{"formula": "Si(110) with adsorbed H covering the rest of the surface", "case": "band of the scissor of AsH2 bonded to Si (one mode per cell) at the reacting site after the step AsH3(g) → AsH2* + H* (at two bonded surface atoms (bare Si and bare Si)), slab model with a cell area of 1.3 nm²", "xc": "DFT-PBEsol", "remark": "not checked against measurements; the product may have lower forms; rough, from few k-points", "per-cell infrared absorption intensity summed over x and y in the surface plane [km/mol]": 40}
{"formula": "α-cristobalite SiO2(101) with 4.9 single silanols per nm²", "case": "band of the O-H stretch of OH bonded to Hf and Si (one mode per cell) at the reacting site before the step Hf-O-H* + ZrCl4 → Hf-O-ZrCl3* + HCl (earlier: HfCl4 binds at O-H and loses Cl as HCl, then H2O replaces the grafted group's Cl with OH, releasing HCl (three times)), 1.6 nm² cell", "xc": "DFT-PBEsol", "remark": "not checked against measurements", "per-cell infrared absorption intensity for light polarized normal to the surface [km/mol]": 23}